Simulation summary

With PBE0-D3(BJ)/SMD//B3LYP-D4 with 12 explicit outer waters, we obtain for the aqueous reaction [As(C₂O₄)(OH)₄]⁻ + C₂H₂O₄ → [As(C₂O₄)₂(OH)₂]⁻ + 2 H₂O (ligand, in any protonation state: oxalate) (remark: not checked against measurements, and ωB97M-V/SMD's mean absolute error on binding constants is 2.5 log units) a logarithm of the equilibrium constant (log_10 K) at 25 °C of -0.5. With PBE0-D3(BJ)/SMD//B3LYP-D4 with no outer waters, we obtain for the aqueous equilibrium [Pt(OH)4(H2O)2] + C5H8O2 ⇌ [Pt(C5H7O2)(OH)3(H2O)2] + H2O (ligand, in any protonation state: acetylacetonate) (remark: not checked against measurements, and ωB97M-V/SMD's mean absolute error on binding constants is 9.3 log units) a logarithm of the equilibrium constant (log_10 K) at 25 °C of 8.5.